First-principles data

| Crystal | System | Method | Formation energy with Fermi level at valence band top (charge +1) [eV] | Formation energy with Fermi level at valence band top (charge 0) [eV] |
|---|---|---|---|---|
| double perovskite barium magnesium tungstate | barium-on-magnesium antisite defect (BaMg), at the allowed chemical potentials that minimize its formation energy | r2SCAN with HSE06 band edges | 2.35 | 3.54 |